Simulation summary

| Compound | Symmetry | Method | Lattice constant a [Å] | Lattice constant c [Å] | Density [g/cm³] | Mean distance to the nearest neighbour [Å] | Mean distance from Mg to its 8 nearest neighbours [Å] |
|---|---|---|---|---|---|---|---|
| tetragonal Mg3La4Ge | P4/mmm | DFT (r2SCAN) | 3.988 | 15.13 | 4.837 | 3.305 | 3.465 |